Simulation summary

LaLiP₂O₇ in I4̄m2 by DFT (LDA) => density 4.726 g/cm³, mean distance to the nearest neighbour 1.783 Å, lattice constant a 3.330 Å, lattice constant c 20.27 Å, mean distance from the P site to its 6 nearest neighbours 1.832 Å
Y₂SiWO₈ in I4̄ by DFT-PBEsol => density 6.246 g/cm³, mean distance to the nearest neighbour 1.830 Å, lattice constant a 5.029 Å, lattice constant c 10.89 Å, mean distance from the Y site to its 8 nearest neighbours 2.339 Å
Cu₂HOI in Pnma by DFT-PBEsol => density 5.244 g/cm³, mean distance to the nearest neighbour 1.726 Å, lattice constant a 10.69 Å, lattice constant b 4.956 Å, lattice constant c 6.477 Å, mean distance from the Cu site to its 2 nearest neighbours 2.110 Å
CaMg2PBi in P3m1 by DFT-PBEsol => density 4.347 g/cm³, mean distance to the nearest neighbour 2.754 Å, lattice constant a 4.471 Å, lattice constant c 7.252 Å, mean distance from the P site to its 7 nearest neighbours 2.836 Å
VNb2CN2 in P-3m1 by DFT-PBE => density 7.421 g/cm³, mean distance to the nearest neighbour 2.151 Å, lattice constant a 3.085 Å, lattice constant c 7.515 Å, mean distance from the V site to its 6 nearest neighbours 2.114 Å
Mo₂Ta₂Ge₃Si₅ in Amm2 by DFT-r2SCAN => density 8.659 g/cm³, mean distance to the nearest neighbour 2.655 Å, lattice constant a 9.280 Å, lattice constant b 4.651 Å, lattice constant c 8.106 Å, mean distance from the Ta site to its 10 nearest neighbours 2.683 Å
bcc iron in Im3̄m, uniaxial [110] strain of +1.5% by DFT-PBEsol => density 8.369 g/cm³, mean distance to the nearest neighbour 2.420 Å, shortest distance from Fe to its first shell of neighbours 2.420 Å, longest distance from Fe to its first shell of neighbours 2.446 Å, mean transverse strain -0.409 %; vs measured: unstrained Fe (Im-3m): density = 7.87 g/cm³ (at STP)
CrMo₂VN₄ in P6̄m2 by DFT-PBEsol => density 8.142 g/cm³, mean distance to the nearest neighbour 2.060 Å, lattice constant a 2.753 Å, lattice constant c 10.90 Å, mean distance from the V site to its 6 nearest neighbours 2.041 Å
VWO5 in I4mm by DFT-PBE => density 4.445 g/cm³, mean distance to the nearest neighbour 1.828 Å, lattice constant a 5.116 Å, lattice constant c 8.985 Å, mean distance from the V site to its 5 nearest neighbours 1.834 Å
ScBi2TiO6 in R3 by DFT-PBE => density 7.590 g/cm³, mean distance to the nearest neighbour 2.089 Å, lattice constant a 5.806 Å, lattice constant c 13.64 Å, mean distance from the Ti site to its 6 nearest neighbours 2.052 Å
GaAlP₂ in P3m1 by DFT-PBEsol => density 3.246 g/cm³, mean distance to the nearest neighbour 2.359 Å, lattice constant a 3.847 Å, lattice constant c 12.66 Å, mean distance from the Al site to its 4 nearest neighbours 2.364 Å
B20 CoSi in P213 by DFT-PBE => density 6.648 g/cm³, mean distance to the nearest neighbour 2.316 Å, lattice constant a 4.430 Å, mean distance from the Co site to its 7 nearest neighbours 2.374 Å; vs measured: density = 6.65 g/cm³ (cubic), a = 4.438 Å (B20 (FeSi type))
Rb₂Ge₂Cl₃I₃ in Pmmm by DFT-PBE => density 3.681 g/cm³, mean distance to the nearest neighbour 2.963 Å, lattice constant a 5.225 Å, lattice constant b 5.773 Å, lattice constant c 12.01 Å, mean distance from the Ge site to its 6 nearest neighbours 2.834 Å
In₅P₃As₂ in I4̄m2 by DFT-PBEsol => density 5.123 g/cm³, mean distance to the nearest neighbour 2.570 Å, lattice constant a 4.216 Å, lattice constant c 29.79 Å, mean distance from the As site to its 4 nearest neighbours 2.616 Å
Al₅Ta₃ in P4/mmm by DFT-PBE => density 8.554 g/cm³, mean distance to the nearest neighbour 2.810 Å, lattice constant a 3.975 Å, lattice constant c 8.328 Å, mean distance from the Ta site to its 12 nearest neighbours 2.855 Å
Nb₂SeS in P6̄m2 by DFT-PBEsol => density 7.621 g/cm³, mean distance to the nearest neighbour 2.523 Å, lattice constant a 3.311 Å, lattice constant c 6.811 Å, mean distance from the Nb site to its 6 nearest neighbours 2.562 Å
GeBiSbS₄ in I4̄m2 by DFT-PBE => density 5.208 g/cm³, mean distance to the nearest neighbour 2.755 Å, lattice constant a 5.565 Å, lattice constant c 10.95 Å, mean distance from the S site to its first shell of neighbours 2.774 Å
NbYCaBaO₆ in F4̄3m by DFT-PBE => density 5.083 g/cm³, mean distance to the nearest neighbour 2.210 Å, lattice constant a 8.410 Å, mean distance from the Nb site to its 6 nearest neighbours 1.991 Å
GeSn3O8 in Cmmm by DFT-PBE => density 6.490 g/cm³, mean distance to the nearest neighbour 1.996 Å, lattice constant a 6.695 Å, lattice constant b 6.725 Å, lattice constant c 6.328 Å, mean distance from the Sn site to its 6 nearest neighbours 2.085 Å
cadmium tin arsenide in P4̄m2 by DFT-r2SCAN => density 5.576 g/cm³, mean distance to the nearest neighbour 2.639 Å, lattice constant a 4.278 Å, lattice constant c 6.199 Å, shortest distance from Sn to another atom 2.646 Å; vs measured: CdSnAs2 (chalcopyrite, I-42d): density = 5.716 g/cm³ (298 K, X-ray)
NbTa₂N₃ in R32 by DFT (LDA) => density 13.16 g/cm³, mean distance to the nearest neighbour 2.198 Å, lattice constant a 5.042 Å, lattice constant c 8.545 Å, mean distance from the Nb site to its 6 nearest neighbours 2.208 Å
tin monoxide in F4̄3m by rev-vdW-DF2 => density 5.549 g/cm³, mean distance to the nearest neighbour 2.357 Å, lattice constant a 5.443 Å, shortest distance from Sn to another atom 2.357 Å; vs measured: SnO (tetragonal, P4/nmm): density = 6.446 g/cm³
SnHfPb₂O₆ in Fm3̄m by DFT-r2SCAN => density 9.741 g/cm³, mean distance to the nearest neighbour 2.216 Å, lattice constant a 8.196 Å, mean distance from the Sn site to its 6 nearest neighbours 2.045 Å
chromium(II) fluoride in P4₂/mnm by DFT-PBE (remark: not the ground state) => density 3.877 g/cm³, mean distance to the nearest neighbour 1.979 Å, lattice constant a 4.666 Å, lattice constant c 3.540 Å, mean distance from the Cr site to its 6 nearest neighbours 2.132 Å; vs measured: CrF2 (monoclinic, P21/c): density = 3.79 g/cm³